Relaxed structures from a DFT study of interstitial Cu at the Ga core of the Lomer edge dislocation in GaP (F-43m)

They can include metastable forms and reference structures, such as a clean host or a free molecule. Learned potentials proposed many of the starting structures, and made any amorphous part.

The defect in the dipole's cell (CuGa280P280, charge -3), relaxed in r2SCAN:
561
Lattice="19.1433 -19.3605 -1.9294 19.1434 19.3605 1.9258 0 0 15.4207" pbc="T T T"
Ga 19.156 -17.291 -0.001
P 21.173 -15.912 -0.001
P 17.372 -15.835 -0.001
Ga 23.481 -11.794 0.005
Ga 15.906 -11.66 0
Ga 19.66 -11.75 0.001
Ga 12.143 -11.504 0.001
P 21.592 -10.367 0.003
P 25.47 -10.442 0.009
P 14.073 -10.252 0
P 17.817 -10.324 0
P 10.206 -10.246 0
Ga 8.297 -6.399 0
Ga 12.123 -6.4 0.001
Ga 15.88 -6.298 0
Ga 19.607 -6.211 0
Ga 23.466 -6.195 0
Ga 27.391 -6.15 0
Ga 31.311 -6.155 -0.002
P 10.209 -5.146 0.002
P 6.467 -5 -0.003
P 13.962 -5.015 0
P 17.673 -4.838 0
P 21.483 -4.818 -0.001
P 25.375 -4.772 0
P 33.33 -4.775 -0.003
P 29.352 -4.705 -0.001
Ga 9.026 -1.151 0.004
Ga 5.324 -0.771 0.005
Ga 15.135 -0.815 0.035
Ga 1.453 -0.703 0.003
Ga 18.965 -0.702 -0.001
Ga 22.858 -0.66 0.001
Ga 35.848 -0.661 -0.002
Ga 26.786 -0.581 -0.001
Ga 31.918 -0.582 -0.001
Ga 11.479 -1.21 0.052
P 18.776 -18.638 1.927
Ga 17.595 -14.485 1.927
Ga 21.392 -14.545 1.926
P 23.401 -13.198 1.926
P 19.551 -13.116 1.927
P 15.834 -12.985 1.927
Ga 10.206 -8.955 1.928
Ga 14.068 -8.959 1.928
Ga 17.828 -8.985 1.927
Ga 21.607 -8.981 1.93
Ga 25.478 -9.021 1.933
P 8.271 -7.694 1.926
P 12.141 -7.694 1.927
P 15.949 -7.618 1.927
P 19.696 -7.581 1.928
P 23.535 -7.597 1.931
P 27.414 -7.584 1.928
Ga 10.199 -3.876 1.938
Ga 6.58 -3.696 1.931
Ga 13.865 -3.722 1.94
Ga 17.497 -3.493 1.939
Ga 21.306 -3.438 1.927
Ga 25.253 -3.366 1.928
Ga 33.451 -3.369 1.925
Ga 29.352 -3.254 1.922
P 8.454 -2.407 1.932
P 15.539 -2.154 1.948
P 4.912 -2.116 1.929
P 19.305 -2.06 1.927
P 23.168 -2.028 1.928
P 35.538 -2.028 1.926
P 27.175 -1.924 1.926
P 31.53 -1.925 1.926
Ga 7.861 1.846 1.921
Ga 12.627 1.788 1.906
Ga 3.876 2.023 1.928
Ga 16.549 2.01 1.917
Ga 20.403 2.068 1.925
Ga 24.159 2.134 1.927
Ga 34.544 2.133 1.927
Ga 27.699 2.561 1.929
Ga 31.002 2.56 1.926
P 10.197 2.981 1.912
P 5.978 3.335 1.929
P 14.45 3.33 1.921
P 18.387 3.446 1.926
P 22.186 3.524 1.925
P 25.76 3.775 1.927
P 32.942 3.773 1.926
P 29.351 4.113 1.926
Ga 8.239 7.439 1.941
Ga 12.142 7.389 1.913
Ga 16.072 7.557 1.925
Ga 19.895 7.611 1.927
Ga 23.648 7.7 1.927
Ga 27.413 7.857 1.926
P 10.204 8.868 1.929
P 14.064 8.886 1.926
P 17.961 8.992 1.93
P 21.739 9.04 1.927
P 25.482 9.109 1.926
Ga 23.691 13.073 1.924
Ga 16.091 13.157 1.927
Ga 19.959 13.154 1.927
P 18.078 14.541 1.927
P 21.898 14.535 1.926
P 11.976 -2.46 1.972
Ga 10.203 4.437 3.844
Ga 14.271 4.707 3.848
Ga 19.16 -17.29 3.854
P 21.179 -15.911 3.854
P 17.375 -15.835 3.856
Ga 19.667 -11.753 3.854
Ga 23.493 -11.803 3.853
Ga 15.909 -11.662 3.854
Ga 12.143 -11.506 3.855
P 25.488 -10.462 3.853
P 21.602 -10.374 3.853
P 14.074 -10.255 3.854
P 17.823 -10.328 3.852
P 10.206 -10.248 3.854
Ga 8.287 -6.411 3.859
Ga 12.12 -6.407 3.857
Ga 15.885 -6.31 3.86
Ga 19.611 -6.217 3.859
Ga 23.463 -6.19 3.855
Ga 27.394 -6.145 3.854
Ga 31.311 -6.149 3.853
P 10.2 -5.162 3.86
P 6.457 -5.011 3.856
P 13.966 -5.031 3.864
P 17.677 -4.848 3.863
P 21.481 -4.816 3.855
P 25.374 -4.77 3.855
P 33.33 -4.773 3.853
P 29.353 -4.694 3.853
Ga 9.003 -1.174 3.86
Ga 11.426 -1.183 3.868
Ga 5.324 -0.776 3.855
Ga 15.109 -0.793 3.857
Ga 1.458 -0.701 3.857
Ga 18.961 -0.706 3.853
Ga 22.852 -0.659 3.855
Ga 35.85 -0.659 3.853
Ga 26.78 -0.583 3.854
Ga 31.922 -0.584 3.855
P 7.425 0.526 3.853
P 13.006 0.509 3.865
P 3.514 0.676 3.857
P 16.909 0.67 3.853
P 20.785 0.721 3.855
P 24.656 0.815 3.854
P 34.049 0.815 3.854
P 28.234 1.288 3.856
P 30.467 1.287 3.853
Ga 6.148 4.72 3.855
Ga 18.166 4.812 3.853
Ga 21.962 4.874 3.853
Ga 25.658 5.094 3.854
Ga 33.042 5.093 3.853
Ga 29.35 5.357 3.853
P 8.243 5.97 3.854
P 12.167 5.954 3.851
P 16.157 6.159 3.854
P 20.007 6.245 3.854
P 23.721 6.377 3.854
P 27.42 6.574 3.853
P 31.28 6.573 3.853
Ga 10.208 10.312 3.855
Ga 14.069 10.316 3.854
Ga 17.953 10.379 3.856
Ga 21.734 10.381 3.853
Ga 25.489 10.402 3.853
P 12.145 11.773 3.857
P 16.016 11.751 3.855
P 19.865 11.785 3.856
P 23.613 11.753 3.852
Ga 18.254 15.918 3.856
Ga 22.086 15.893 3.855
P 20.261 17.305 3.856
P 18.776 -18.638 5.781
Ga 17.596 -14.484 5.783
Ga 21.392 -14.544 5.781
P 23.401 -13.197 5.781
P 19.551 -13.114 5.782
P 15.835 -12.984 5.782
Ga 10.205 -8.96 5.783
Ga 14.068 -8.963 5.782
Ga 17.833 -8.993 5.781
Ga 21.611 -8.986 5.78
Ga 25.479 -9.021 5.774
P 8.266 -7.704 5.783
P 12.14 -7.7 5.783
P 15.954 -7.63 5.782
P 19.701 -7.59 5.781
P 23.537 -7.598 5.777
P 27.415 -7.583 5.779
Ga 10.204 -3.877 5.784
Ga 6.577 -3.701 5.784
Ga 13.848 -3.712 5.784
Ga 17.483 -3.48 5.783
Ga 21.304 -3.44 5.783
Ga 25.251 -3.365 5.783
Ga 33.451 -3.368 5.781
Ga 29.352 -3.254 5.786
P 8.454 -2.417 5.784
P 11.966 -2.434 5.783
P 4.915 -2.116 5.784
P 15.512 -2.132 5.783
P 19.299 -2.058 5.782
P 23.164 -2.027 5.783
P 35.54 -2.027 5.78
P 27.173 -1.923 5.782
P 31.53 -1.924 5.782
Ga 7.861 1.838 5.784
Ga 12.569 1.826 5.783
Ga 3.882 2.023 5.784
Ga 16.538 2.015 5.782
Ga 20.399 2.068 5.783
Ga 24.157 2.135 5.781
Ga 34.546 2.134 5.781
Ga 27.699 2.562 5.782
Ga 31.001 2.561 5.779
P 10.205 2.982 5.783
P 5.987 3.336 5.784
P 14.433 3.331 5.783
P 18.381 3.447 5.783
P 22.183 3.525 5.783
P 25.758 3.776 5.782
P 32.942 3.773 5.781
P 29.351 4.114 5.781
Ga 8.266 7.409 5.783
Ga 12.145 7.396 5.783
Ga 16.068 7.55 5.783
Ga 19.893 7.609 5.781
Ga 23.646 7.699 5.781
Ga 27.412 7.855 5.781
P 10.208 8.866 5.783
P 14.067 8.886 5.784
P 17.957 8.987 5.782
P 21.737 9.039 5.781
P 25.48 9.106 5.779
Ga 23.683 13.065 5.782
Ga 16.09 13.157 5.783
Ga 19.957 13.155 5.783
P 18.076 14.54 5.783
P 21.895 14.533 5.783
Ga 19.156 -17.291 7.709
P 21.173 -15.912 7.708
P 17.373 -15.835 7.709
Ga 19.661 -11.751 7.71
Ga 23.482 -11.795 7.704
Ga 15.906 -11.662 7.71
Ga 12.143 -11.505 7.711
P 21.594 -10.369 7.708
P 25.471 -10.442 7.698
P 14.073 -10.254 7.711
P 17.819 -10.327 7.711
P 10.205 -10.247 7.712
Ga 8.287 -6.411 7.708
Ga 12.12 -6.407 7.709
Ga 15.885 -6.311 7.705
Ga 19.613 -6.219 7.705
Ga 23.467 -6.196 7.708
Ga 27.392 -6.151 7.709
Ga 31.31 -6.155 7.71
P 10.2 -5.163 7.706
P 6.457 -5.012 7.711
P 13.967 -5.032 7.703
P 17.678 -4.849 7.701
P 21.484 -4.82 7.708
P 25.375 -4.772 7.709
P 33.329 -4.775 7.708
P 29.352 -4.705 7.71
Ga 9.003 -1.174 7.707
Ga 11.427 -1.183 7.698
Ga 5.324 -0.776 7.713
Ga 15.11 -0.794 7.709
Ga 1.458 -0.702 7.712
Ga 18.961 -0.707 7.711
Ga 22.853 -0.659 7.71
Ga 35.85 -0.66 7.708
Ga 26.783 -0.58 7.709
Ga 31.919 -0.581 7.709
P 7.425 0.526 7.715
P 13.006 0.509 7.701
P 3.513 0.676 7.712
P 16.909 0.669 7.711
P 20.784 0.721 7.711
P 24.657 0.813 7.709
P 34.047 0.813 7.709
P 28.234 1.292 7.71
P 30.467 1.29 7.707
Ga 10.202 4.437 7.723
Ga 6.148 4.72 7.712
Ga 14.27 4.707 7.718
Ga 18.166 4.812 7.713
Ga 21.96 4.876 7.71
Ga 25.657 5.095 7.71
Ga 33.041 5.093 7.708
Ga 29.35 5.357 7.709
P 8.243 5.97 7.713
P 12.166 5.954 7.715
P 16.156 6.159 7.712
P 20.006 6.248 7.71
P 23.72 6.378 7.71
P 27.419 6.575 7.709
P 31.28 6.574 7.709
Ga 10.208 10.312 7.712
Ga 14.069 10.316 7.713
Ga 17.952 10.377 7.708
Ga 21.73 10.377 7.709
Ga 25.483 10.396 7.709
P 16.015 11.75 7.71
P 23.609 11.747 7.709
P 12.145 11.774 7.71
P 19.863 11.784 7.708
Ga 18.255 15.919 7.711
Ga 22.087 15.893 7.71
P 20.263 17.306 7.71
P 18.77 -18.64 9.636
Ga 17.587 -14.485 9.638
Ga 21.375 -14.543 9.636
P 23.377 -13.185 9.631
P 19.539 -13.112 9.637
P 15.829 -12.983 9.638
Ga 10.206 -8.955 9.639
Ga 14.068 -8.959 9.638
Ga 17.827 -8.986 9.638
Ga 21.607 -8.982 9.637
Ga 25.478 -9.025 9.635
P 8.271 -7.694 9.641
P 12.141 -7.695 9.639
P 15.949 -7.618 9.639
P 19.696 -7.582 9.637
P 23.536 -7.6 9.637
P 27.412 -7.584 9.637
Ga 10.198 -3.877 9.628
Ga 6.58 -3.695 9.635
Ga 13.864 -3.722 9.627
Ga 17.497 -3.494 9.625
Ga 21.307 -3.44 9.636
Ga 25.252 -3.367 9.637
Ga 33.451 -3.369 9.635
Ga 29.352 -3.255 9.633
P 11.976 -2.461 9.593
P 8.454 -2.406 9.636
P 15.539 -2.155 9.617
P 4.912 -2.117 9.639
P 19.305 -2.061 9.637
P 23.168 -2.028 9.637
P 35.538 -2.028 9.634
P 27.174 -1.924 9.636
P 31.53 -1.925 9.636
Ga 7.861 1.847 9.646
Ga 3.876 2.023 9.64
Ga 16.549 2.01 9.647
Ga 20.404 2.068 9.64
Ga 24.159 2.134 9.637
Ga 34.544 2.134 9.637
Ga 27.699 2.562 9.639
Ga 31.002 2.56 9.636
P 5.978 3.336 9.639
P 14.45 3.33 9.644
P 18.387 3.447 9.64
P 22.187 3.525 9.636
P 25.76 3.776 9.637
P 32.942 3.774 9.636
P 29.351 4.114 9.637
Ga 8.24 7.438 9.626
Ga 16.072 7.557 9.64
Ga 19.895 7.61 9.639
Ga 23.647 7.699 9.638
Ga 27.412 7.856 9.637
P 10.204 8.868 9.638
P 14.064 8.886 9.641
P 17.961 8.992 9.635
P 21.738 9.04 9.638
P 25.48 9.107 9.639
Ga 23.683 13.064 9.637
Ga 16.09 13.156 9.638
Ga 19.956 13.152 9.637
P 18.076 14.54 9.638
P 21.894 14.532 9.637
Ga 12.629 1.788 9.659
P 10.197 2.981 9.654
Ga 12.141 7.389 9.653
Ga 11.48 -1.212 11.513
Ga 15.136 -0.815 11.53
P 13.088 0.462 11.542
P 8.193 6.013 11.544
Ga 19.132 -17.291 11.565
P 21.129 -15.905 11.565
P 17.355 -15.835 11.566
Ga 19.659 -11.751 11.566
Ga 23.481 -11.798 11.564
Ga 15.905 -11.661 11.566
Ga 12.143 -11.504 11.566
P 25.474 -10.452 11.564
P 21.593 -10.369 11.565
P 14.072 -10.252 11.566
P 17.817 -10.324 11.566
P 10.206 -10.246 11.567
Ga 8.296 -6.399 11.567
Ga 12.123 -6.4 11.565
Ga 15.88 -6.298 11.566
Ga 19.607 -6.212 11.565
Ga 23.465 -6.195 11.564
Ga 31.31 -6.15 11.564
Ga 27.391 -6.146 11.564
P 10.209 -5.146 11.564
P 6.467 -4.999 11.569
P 13.962 -5.015 11.567
P 17.673 -4.838 11.565
P 21.482 -4.818 11.565
P 25.373 -4.771 11.565
P 33.33 -4.774 11.563
P 29.351 -4.696 11.564
Ga 9.028 -1.148 11.565
Ga 5.324 -0.771 11.562
Ga 1.454 -0.702 11.565
Ga 18.966 -0.702 11.564
Ga 22.858 -0.66 11.564
Ga 35.848 -0.66 11.562
Ga 26.783 -0.583 11.564
Ga 31.92 -0.584 11.564
P 7.409 0.534 11.577
P 3.503 0.672 11.565
P 16.928 0.665 11.571
P 20.797 0.717 11.565
P 24.663 0.813 11.563
P 34.045 0.813 11.563
P 28.235 1.288 11.566
P 30.468 1.287 11.562
Ga 10.119 4.492 11.55
Ga 6.114 4.733 11.558
Ga 14.289 4.685 11.597
Ga 18.17 4.814 11.571
Ga 21.966 4.874 11.566
Ga 25.659 5.095 11.565
Ga 33.038 5.093 11.564
Ga 29.349 5.358 11.564
P 12.156 5.936 11.574
P 16.159 6.167 11.559
P 20.011 6.246 11.564
P 23.723 6.378 11.565
P 27.42 6.575 11.565
P 31.279 6.575 11.564
Ga 10.204 10.312 11.567
Ga 14.07 10.315 11.569
Ga 17.951 10.376 11.566
Ga 21.733 10.38 11.567
Ga 25.489 10.402 11.566
P 12.144 11.772 11.568
P 16.015 11.75 11.566
P 19.864 11.783 11.566
P 23.613 11.752 11.567
Ga 18.254 15.918 11.565
Ga 22.086 15.892 11.564
P 20.261 17.305 11.564
P 18.77 -18.64 13.493
Ga 17.588 -14.484 13.493
Ga 21.375 -14.543 13.494
P 23.376 -13.184 13.498
P 19.54 -13.111 13.495
P 15.83 -12.983 13.493
Ga 10.208 -8.954 13.494
Ga 14.067 -8.957 13.493
Ga 17.827 -8.984 13.493
Ga 21.606 -8.982 13.494
Ga 25.478 -9.025 13.493
P 8.273 -7.692 13.494
P 12.141 -7.691 13.494
P 15.949 -7.616 13.493
P 19.696 -7.581 13.493
P 23.536 -7.6 13.493
P 27.412 -7.583 13.491
Ga 10.218 -3.866 13.494
Ga 6.596 -3.678 13.493
Ga 13.855 -3.698 13.494
Ga 17.483 -3.475 13.493
Ga 21.305 -3.438 13.492
Ga 25.251 -3.366 13.493
Ga 33.452 -3.369 13.491
Ga 29.352 -3.255 13.496
P 8.481 -2.393 13.494
P 11.973 -2.417 13.494
P 4.919 -2.11 13.494
P 15.526 -2.127 13.493
P 19.304 -2.058 13.492
P 23.168 -2.028 13.493
P 35.539 -2.028 13.49
P 27.174 -1.925 13.492
P 31.53 -1.925 13.492
Ga 10.867 0.786 13.493
Cu 13.274 1.515 13.492
Ga 7.704 1.928 13.494
Ga 3.815 2.027 13.495
Ga 16.578 2.047 13.492
Ga 20.429 2.068 13.493
Ga 24.173 2.132 13.492
Ga 34.533 2.132 13.491
Ga 27.704 2.562 13.492
Ga 30.999 2.56 13.489
P 9.844 3.143 13.493
P 14.53 3.329 13.493
P 5.852 3.371 13.495
P 18.435 3.446 13.494
P 22.208 3.524 13.493
P 25.767 3.777 13.493
P 32.936 3.774 13.491
P 29.352 4.115 13.492
Ga 8.247 7.425 13.494
Ga 12.137 7.388 13.494
Ga 16.069 7.548 13.493
Ga 19.894 7.609 13.492
Ga 23.648 7.7 13.493
Ga 27.412 7.856 13.493
P 10.202 8.867 13.494
P 14.063 8.882 13.494
P 17.958 8.988 13.492
P 21.738 9.04 13.493
P 25.482 9.108 13.493
Ga 23.691 13.073 13.495
Ga 16.092 13.157 13.493
Ga 19.959 13.154 13.493
P 18.078 14.541 13.493
P 21.898 14.534 13.493
P 7.41 0.534 15.411
P 13.087 0.462 15.443
P 3.503 0.672 15.424
P 16.928 0.665 15.414
P 20.797 0.717 15.421
P 24.664 0.81 15.421
P 34.044 0.811 15.42
P 28.235 1.291 15.421
P 30.468 1.29 15.418
Ga 10.119 4.492 15.437
Ga 6.113 4.734 15.431
Ga 14.289 4.685 15.389
Ga 18.169 4.814 15.416
Ga 21.964 4.875 15.419
Ga 25.659 5.095 15.42
Ga 33.038 5.093 15.419
Ga 29.349 5.357 15.42
P 12.156 5.936 15.413
P 8.193 6.013 15.444
P 16.159 6.166 15.428
P 20.01 6.248 15.421
P 23.723 6.378 15.421
P 27.42 6.575 15.42
P 31.279 6.575 15.42
Ga 10.204 10.312 15.421
Ga 14.07 10.316 15.418
Ga 17.952 10.376 15.42
Ga 21.734 10.38 15.42
Ga 25.49 10.403 15.42
P 16.016 11.75 15.42
P 12.144 11.772 15.42
P 19.865 11.784 15.42
P 23.614 11.752 15.42
Ga 18.257 15.919 15.421
Ga 22.092 15.896 15.42
P 20.264 17.306 15.42
